First-principles data

Formula  Case  Functional  Remark  Result
monoclinic HfO2(001) after fluorination, with 7.6 F atoms/nm² in bridge sites  F atom (bonded to Si; one of 2 alike) of intact adsorbed SiF4, coverage 0.95 per nm²  HSE06 ΔSCF on r²SCAN+rVV10 geometries  its lab check passed, but had no case like this; one of several forms of this termination; the surface is metastable, as it has a lower form; at best metastable, as a reacted form is lower  BE(F 1s) relative to E_vac of the surface prior to adsorption (single-line experimental calibration) 692.16 eV
amorphous InGaZnO4 with 6.9 OH per nm²  F atom (in F4Mo; bonded to Mo) of the adsorbed product of the step O-H* + O-MoF5* → (O)2MoF4* + HF (earlier: MoF6 binds at O-H and loses F as HF), coverage 0.86 per nm²  PBEsol ΔSCF on r²SCAN+rVV10 geometries  its lab check passed, but had no case like this; one small patch, and a learned potential made the glass; the surface is metastable, as it has a lower form; the product may have lower forms  BE(F 1s) relative to E_vac of the surface prior to adsorption (single-line experimental calibration) 690.36 eV
Al2SiO5/GaN(0001)  added F atom (bonded to 1 Ga at 1.84 Å and 1 Al at 2.10 Å with an angle of 149°; 0.7 Å into the amorphous Al2SiO5 from the interface at the Ga face (0001) of GaN) at a Ga dangling bond (backed by three N) with added F (charge 0; 0.2 Å into the GaN from the interface at the Ga face (0001) of GaN) in a stack  r²SCAN ΔSCF on HSE06 geometries  atoms' shifts narrowly missed their lab check; one small model of the interface  F 1s core-level energy below the GaN valence band maximum, with one-point calibration to experiment 683.25 eV
Si(001)–Si3N4 interface  added F atom (bonded to 1 Si at 1.62 Å; 0.2 Å into the Si from the interface) at an N vacancy with added 2 F (charge 0; spin moment 1 μB; at the interface) in a stack  PBEsol ΔSCF on HSE06 geometries  atoms' shifts narrowly missed their lab check; one small model of the interface; the mean of any spin-split line  Si-VBM-referenced F 1s binding energy Eb with single-line calibration to experiment 685.30 eV
clean TiN(100)  F atom (in F5W; bonded to W, and to Ti of the surface; one of 4 alike) of the adsorbed product of the step WF6 → WF5* + F*, coverage 0.86 per nm²  RPBE ΔSCF on r²SCAN+rVV10 geometries  its lab check passed, but had no case like this; the program warned about the relaxation's electronic state; the product may have lower forms  F 1s binding energy (referenced to the Fermi level, calibrated to one measured line) 685.04 eV
Si(100)-(2×1), with one F on each dimer atom  surface F atom (bonded to Si, and to Al of the adsorbate; 0.1 Å above the adsorbate-free surface's top heavy atom) beside reacted AlEt3 (split into C4H10AlF (with F from the slab, on F) and C2H5 (on Si)), coverage 0.85 per nm²  HSE06 ΔSCF on r²SCAN+rVV10 geometries  its lab check passed, but had no case like this; other products may be lower  BE(F 1s) relative to E_vac of the surface prior to adsorption (single-line experimental calibration) 692.86 eV
clean GaAs(110)  F atom (bonded to Ga of the surface) of reacted ClF3 (split into Cl (on As), F (on As) and 2 × F (on Ga)), coverage 0.74 per nm²  HSE06 ΔSCF on r²SCAN+rVV10 geometries  its lab check passed, but had no case like this; other products may be lower  BE(F 1s) relative to E_vac of the surface prior to adsorption (single-line experimental calibration) 688.63 eV
hydroxylated α-Al2O3(0001) surface with 15.3 bridging OH groups per nm²  F atom (in F4W; bonded to W; one of 4 alike) of the adsorbed product of the step O-H* + O-WF5* → (O)2WF4* + HF (earlier: WF6 binds at O-H and loses F as HF), coverage 0.73 per nm²  PBEsol ΔSCF on r²SCAN+rVV10 geometries  its lab check passed, but had no case like this; the product may have lower forms  BE(F 1s) relative to E_vac of the surface prior to adsorption (single-line experimental calibration) 688.82 eV
β-Si3N4(0001) with 6.0 F and 6.0 NH per nm²  surface F atom (bonded to Si, and to Hf of the adsorbate; level with the adsorbate-free surface's top heavy atom) beside intact adsorbed HfBr4, coverage 0.67 per nm²  HSE06 ΔSCF on r²SCAN+rVV10 geometries  its lab check passed, but had no case like this  BE(F 1s) relative to E_vac of the surface prior to adsorption (single-line experimental calibration) 692.26 eV
pristine copper (111) substrate  F atom (bonded to C; one of 3 alike) of intact adsorbed CF3I, coverage 1.14 per nm²  r²SCAN ΔSCF on r²SCAN+rVV10 geometries  its lab check passed, but had no case like this; a charge-transfer final state, so the main line may lie higher  F 1s binding energy (referenced to the Fermi level, calibrated to one measured line) 687.52 eV
amorphous Al2O3 on amorphous InGaZnO4  added F atom (bonded to 2 Al at 1.89 to 1.91 Å with an angle of 135°; 0.7 Å into the amorphous Al2O3 from the interface) at an O vacancy with added F (charge +1; 0.7 Å into the amorphous Al2O3 from the interface) in a stack  PBEsol ΔSCF on HSE06 geometries  atoms' shifts narrowly missed their lab check; one small model of the interface; includes a wider rearrangement of the stack  core-level F 1s binding energy (on a scale that puts the mean O 1s line of the amorphous Al2O3 at 531 eV, calibrated to one measured line of each element) 685.79 eV
amorphous Si2N2O with surface densities of 1.7 NH2, 3.4 OH and 3.4 NH per nm²  F atom (bonded to W; one of 6 alike) of intact adsorbed WF6, coverage 0.85 per nm²  HSE06 ΔSCF on r²SCAN+rVV10 geometries  its lab check passed, but had no case like this; one small patch, and a learned potential made the glass; the surface is metastable, as it has a lower form; a bond of the surface opens; less sure, as electrons probably drifted into a level that the hole pulls down  BE(F 1s) relative to E_vac of the surface prior to adsorption (single-line experimental calibration) 689.59 eV
(2×1)-reconstructed Ge(100) surface with one Ge–OH and one Ge–H per dimer, all Ge–OH on the same side of the row  F atom (in ClF, which has no bond to the surface; bonded to Cl; accepting an H bond from O) of reacted ClF3 (split into ClF (with no bond to the surface) and 2 × F (on Ge)), coverage 0.78 per nm²  PBEsol ΔSCF on r²SCAN+rVV10 geometries  other products may be lower; less sure, as electrons probably drifted into a level that the hole pulls down; a charge-transfer final state, so the main line may lie higher  BE(F 1s) relative to E_vac of the surface prior to adsorption (single-line experimental calibration) 689.49 eV
monoclinic HfO2(001) on amorphous SiO2  added F atom (bonded to 1 Si at 1.67 Å; 1.5 Å into the amorphous SiO2 from the interface) at an O vacancy with added 2 F (charge -2; 0.2 Å into the amorphous SiO2 from the interface) in a stack  r²SCAN ΔSCF on HSE06 geometries  atoms' shifts narrowly missed their lab check; one small model of the interface; atoms move off their sites  core-level F 1s binding energy (from the valence band maximum of monoclinic HfO2, calibrated to one measured line) 681.03 eV
Al2O3 on Al0.25Ga0.75N(0001)  added F atom (bonded to 2 Al at 1.90 to 2.10 Å and 1 Ga at 1.98 Å; 0.8 Å into the amorphous Al2O3 from the interface at the Ga face (0001) of Al0.25Ga0.75N) at an O vacancy with added F (charge +1; 0.8 Å into the amorphous Al2O3 from the interface at the Ga face (0001) of Al0.25Ga0.75N) in a stack  PBEsol ΔSCF on HSE06 geometries  atoms' shifts narrowly missed their lab check; one small model of the interface; the glass has partly ordered  F 1s core-level energy below the Al0.25Ga0.75N valence band maximum, with one-point calibration to experiment 685.49 eV
(101)-oriented α-cristobalite SiO2 with a single-silanol surface concentration of 4.9 × 10¹⁴ cm⁻²  F atom (in HF, which has no bond to the surface; bonded to H; accepting 2 H bonds from O, donating an H bond to O) of reacted atomic F (turned into HF (with H from the slab, with no bond to the surface)), coverage 0.61 per nm²  HSE06 ΔSCF on r²SCAN+rVV10 geometries  its lab check passed, but had no case like this; other products may be lower; less sure, as electrons probably drifted into a level that the hole pulls down  BE(F 1s) relative to E_vac of the surface prior to adsorption (single-line experimental calibration) 692.54 eV
bare wurtzite ZnO(10-10)  F atom (bonded to 3 Zn of the surface) of the adsorbed product of the step WF5* → WF4* + F* (earlier: WF6 dissociates at its bond to F), coverage 0.75 per nm²  HSE06 ΔSCF on r²SCAN+rVV10 geometries  its lab check passed, but had no case like this; the product may have lower forms  BE(F 1s) relative to E_vac of the surface prior to adsorption (single-line experimental calibration) 690.12 eV
HfO2/SiO2 on Si0.5Ge0.5(001) strained to Si  added F atom (bonded to 1 Si at 1.61 Å; 1.0 Å into the amorphous SiO2 from the Si0.5Ge0.5/SiO2 interface at the channel's upper face) at a Si dangling bond (backed by two Si and one Ge) with added F (charge 0; 0.2 Å into the amorphous SiO2 from the Si0.5Ge0.5/SiO2 interface at the channel's upper face) in a stack  PBEsol ΔSCF on HSE06 geometries  atoms' shifts narrowly missed their lab check; one small model of the interface; the alloy is an ordered stand-in  F 1s core-level energy below the Si0.5Ge0.5 valence band maximum, with one-point calibration to experiment 685.80 eV
single-layer WS2 with an amorphous HfO2 overlayer  added F atom (bonded to 1 Hf at 1.91 Å; 1.5 Å into the amorphous HfO2 from the interface) at an O dangling bond (backed by one Hf) with F in place of the O (charge 0; 1.5 Å into the amorphous HfO2 from the interface) in a stack  HSE06 ΔSCF on HSE06+D3(BJ) geometries  atoms' shifts narrowly missed their lab check; one small model of the interface  F 1s binding energy referenced to the valence band maximum of monolayer WS2, single-line calibrated 682.49 eV
AlN(0001) with 3/4 ML of F (1 ML = one per top-layer Al atom)  F atom (bonded to H, and to Al of the surface) of intact adsorbed HF, coverage 1.00 per nm²  HSE06 ΔSCF on r²SCAN+rVV10 geometries  its lab check passed, but had no case like this; the slab has an unscreened polarization field; partly dissociated, with a bond stretched by over 18%; the slab's own field lowers the top's lines by roughly 0.55 eV against the substrate's; a bond of the surface opens  BE(F 1s) relative to E_vac of the surface prior to adsorption (single-line experimental calibration) 692.94 eV
amorphous InGa3Zn2O8 with an amorphous HfO2 overlayer  added F atom (bonded to 2 Hf at 2.13 to 2.19 Å with an angle of 102°; 0.9 Å into the amorphous HfO2 from the interface) at an O vacancy with added 2 F (charge 0; 0.3 Å into the amorphous HfO2 from the interface) in a stack  PBEsol ΔSCF on HSE06 geometries  atoms' shifts narrowly missed their lab check; one small model of the interface  core-level F 1s binding energy (on a scale that puts the mean O 1s line of the amorphous HfO2 at 531 eV, calibrated to one measured line of each element) 685.28 eV
hydroxylated MgO(111), with 13.1 bridging OH per nm²  F atom (bonded to 3 Mg of the surface) of reacted WF6 (split into F5OW (with O from the slab, with no bond to the surface) and F (on Mg)), coverage 1.09 per nm²  PBEsol ΔSCF on r²SCAN+rVV10 geometries  its lab check passed, but had no case like this; other products may be lower  BE(F 1s) relative to E_vac of the surface prior to adsorption (single-line experimental calibration) 687.51 eV
orthorhombic Hf0.5Zr0.5O2 film between (001)-oriented tungsten electrodes, with 6.0 extra oxygen atoms per square nanometer  added F atom (bonded to 2 Zr at 2.05 to 2.13 Å with an angle of 133°; 2.4 Å into the orthorhombic Hf0.5Zr0.5O2 from the electrode's outer plane that the polarization points towards) at F on O's site (2.4 Å into the orthorhombic Hf0.5Zr0.5O2 from the electrode's outer plane that the polarization points towards) in a stack  LAK ΔSCF on r²SCAN geometries  atoms' shifts narrowly missed their lab check; one small model of the interface; the stack has a lower, rebuilt form; the oxide's binding energies are probably too high  F 1s BE (vs. EF, calibrated to one measured line) 685.72 eV
NiSi(010) (clean surface, Pnma indexing, b = shortest axis)  F atom (bonded to Ta, and to Ni of the surface) of intact adsorbed TaF5, coverage 0.89 per nm²  RPBE ΔSCF on r²SCAN+rVV10 geometries  its lab check passed, but had no case like this; the thin slab distorts; the surface is metastable, as it has a lower form; partly dissociated, with a bond stretched by over 18%; at best metastable, as a reacted form is lower  F 1s binding energy (referenced to the Fermi level, calibrated to one measured line) 684.95 eV